Calculated properties

Compound & Case & Method & Remark & Result \\
\hline
the Σ11 (110) twist grain boundary in bcc Mo & - & PBEsol & not checked against measurements & work of separation 5.21 J/m² \\
Σ31 (51-60)[0001] symmetric tilt grain boundary in hcp Ru & - & r2SCAN & not checked against measurements; a lower structure may exist & work of separation 4.77 J/m² \\
Rh/Rh via interface, fcc (001) on both sides, with 6.9 O atoms/nm² at the interface & listed in order from bottom to top, close-packed rows aligned in plane & r2SCAN & this method missed its lab check; an idealized interface; the parted faces rebuild; it has moments that may be an artifact; a lower structure may exist & work of separation (at the weakest cut) 3.01 J/m² \\
[1$\bar{1}$0] asymmetric tilt boundary Σ9 (11 11 $\bar{1}$)/($\bar{1}$$\bar{1}$1) in fcc-Cu & - & RPBE & not checked against measurements & work of separation 1.78 J/m² \\